Computed values

Within MPB, on r2SCAN with the gap of HSE06, LiCu<sub>5</sub>Al<sub>6</sub>Si<sub>11</sub>P<sub>20</sub>Se<sub>4</sub> (P1) is found to have a minimum pitch between two waveguides at 1310 nm of 1025 nm.

Within MPB, on r2SCAN+rVV10 with the gap of HSE06, Pt<sub>3</sub>Hf<sub>4</sub>SnS<sub>16</sub> (R-3m) is found to have a minimum pitch between two waveguides at 1310 nm of 959 nm.

Ga<sub>4</sub>AlAs<sub>5</sub> (I-4) was studied in MPB, on r2SCAN with the gap of HSE06, where its minimum pitch between two waveguides at 1310 nm equals 941 nm.

Within MPB, on r2SCAN+rVV10 with the gap of HSE06, Pt3B8S14 (P-3) is found to have a minimum pitch between two waveguides at 1310 nm of 1036 nm.

Within MPB, on r2SCAN with the gap of HSE06, YSb<sub>3</sub>Se<sub>6</sub> (Pmn2<sub>1</sub>) is found to have a minimum pitch between two waveguides at 1310 nm of 812 nm.

ScIrS<sub>3</sub> (Pnma) was studied in MPB, on r2SCAN with the gap of HSE06, where its minimum pitch between two waveguides at 1310 nm equals 809 nm.

Li<sub>3</sub>YAs<sub>2</sub> (P-3m1) was studied in MPB, on r2SCAN with the gap of HSE06, where its minimum pitch between two waveguides at 1310 nm equals 909 nm.